We ran optPBE-vdW on the Sb$_{\mathrm{Rh}}$ defect in Ca$_{3}$CoRhO$_{6}$ (No. 167) (1 out of 4) (remark: doubtful: the run may have ended in a false, metastable or unconverged electronic or spin state) and found that its density of states within about 0.4 eV of the Fermi level is 0.396 states/eV per atom and its spin polarisation near the Fermi level is -75.31 %.

We ran DFT (PBEsol) on a neutral Sc vacancy in Sc6In2N (Fm-3m) (36-atom cell) and found that its density of states within about 0.4 eV of the Fermi level is 0.850 states/eV per atom.

When the Ge$_{\mathrm{Ta}}$ defect (site 2 of 2) in 6R-tantalum(IV) sulfide (No. 160) (1 out of 8) is calculated with rev-vdW-DF2, the density of states within about 0.4 eV of the Fermi level is 0.425 states/eV per atom.

When TaWV$_{2}$S$_{8}$ (No. 25) is calculated with vdW-DF2, the density of states within about 0.4 eV of the Fermi level is 0.460 states/eV per atom, the spin polarisation near the Fermi level is -9.39 % and the largest spin moment on one atom is 1.140 μB.

We ran r2SCAN meta-GGA on the Gd$_{\mathrm{Cd}}$ defect in rock-salt cadmium(II) oxide (1 out of 16) and found that its density of states within about 0.4 eV of the Fermi level is 0.038 states/eV per atom, its spin polarisation near the Fermi level is -0.02 %, its net spin moment of the cell is 6.998 μB and its largest spin moment on one atom is 6.857 μB.

When Lu$_{5}$Sn$_{3}$O (No. 69) is calculated with rev-vdW-DF2, the density of states within about 0.4 eV of the Fermi level is 0.583 states/eV per atom.

When Mg$_{3}$Y$_{4}$Ga (No. 123) is calculated with optB88-vdW, the density of states within about 0.4 eV of the Fermi level is 0.909 states/eV per atom.

When the Ga$_{\mathrm{Al}}$ defect (4-fold site) in CaAgAl$_{6}$ (No. 123) (1 out of 24) is calculated with HSEsol+SOC, the density of states within about 0.4 eV of the Fermi level is 0.218 states/eV per atom.

We ran HSE12s on Si4C3Ge (Pmn21) and found that its density of states within about 0.4 eV of the Fermi level is 0.100 states/eV per atom.

When the neutral v$_{\mathrm{Ga}}$ defect in MgPd$_{4}$Zn$_{2}$Ga (No. 123) (simulation box of 32 atoms) is calculated with WC, the density of states within about 0.4 eV of the Fermi level is 0.261 states/eV per atom.

When the Si$_{\mathrm{C}}$ defect (next to 6 V) in Ta$_{2}$Nb$_{2}$V$_{3}$C$_{7}$ (No. 166) (Si doping level: 14.3%) is calculated with optB88-vdW, the density of states within about 0.4 eV of the Fermi level is 0.581 states/eV per atom.

We ran r2SCAN meta-GGA on the Cu$_{\mathrm{Si}}$ defect in B2 cobalt monosilicide (1 out of 16) and found that its density of states within about 0.4 eV of the Fermi level is 0.233 states/eV per atom, its spin polarisation near the Fermi level is -2.25 %, its net spin moment of the cell is 13.26 μB and its largest spin moment on one atom is 0.903 μB.

We ran r2SCAN+SOC on Mo substituting for Nb in ZrNbAlC (P63mc) (1 in 8) and found that its density of states within about 0.4 eV of the Fermi level is 0.353 states/eV per atom.

When a neutral Al vacancy (site 2 of 3) in Ti2Cu3Al3 (Pmmm) (32-atom cell) is calculated with r2SCAN+D3(BJ)-ATM, the density of states within about 0.4 eV of the Fermi level is 0.692 states/eV per atom.

We ran HSE06 hybrid DFT on Ni substituting for Ir in TiIrAu (C2/m) (1 in 12) (remark: doubtful: the cell isn't fully relaxed) and found that its density of states within about 0.4 eV of the Fermi level is 0.354 states/eV per atom.

We ran MS0 on Nb$_{2}$CrPt$_{9}$ (No. 123) and found that its density of states within about 0.4 eV of the Fermi level is 0.518 states/eV per atom, its spin polarisation near the Fermi level is 26.70 % and its largest spin moment on one atom is 3.511 μB.

We ran r2SCAN+rVV10 on B2 TiCo and found that its density of states within about 0.4 eV of the Fermi level is 0.631 states/eV per atom, its spin polarisation near the Fermi level is 64.49 % and its largest spin moment on one atom is 1.409 μB.

When the Pb$_{\mathrm{Al}}$ defect in YGaAl$_{2}$ (No. 123) (1 out of 16) is calculated with HSE06 hybrid DFT, the density of states within about 0.4 eV of the Fermi level is 0.309 states/eV per atom.

When the Cu$_{\mathrm{Pt}}$ defect in WPt$_{4}$ (No. 12) (1 out of 24) is calculated with r2SCAN meta-GGA, the density of states within about 0.4 eV of the Fermi level is 0.713 states/eV per atom.

We ran DFT-LDA on Hf5Zn2Al (Fmmm) and found that its density of states within about 0.4 eV of the Fermi level is 0.810 states/eV per atom.

When NbSiSb (No. 129) is calculated with DFT (PBEsol), the density of states within about 0.4 eV of the Fermi level is 0.214 states/eV per atom.

We ran r2SCAN meta-GGA on the neutral v$_{\mathrm{Pt}}$ defect in Pt$_{6}$Ga$_{8}$Si (No. 148) (simulation box of 30 atoms) and found that its density of states within about 0.4 eV of the Fermi level is 0.242 states/eV per atom.

When MgSc$_{4}$RuGa$_{2}$ (No. 166) is calculated with MS0, the density of states within about 0.4 eV of the Fermi level is 0.427 states/eV per atom.

We ran HSE06 hybrid DFT on Hf4Ag3PdCu4 (I4mm) and found that its density of states within about 0.4 eV of the Fermi level is 0.328 states/eV per atom and its energy of mixing from HfPdCu and HfAgCu in the P4/mmm structure is -8.839 meV/atom.